Si6H16O4P2 in P-1 by SevenNet-0+D3(BJ) (machine-learned potential) (remark: doubtful: it relaxed to a cell whose proportions differ from the given one's by over 8%; without LO-TO splitting) => highest-frequency Γ mode without LO–TO splitting 2226 cm-1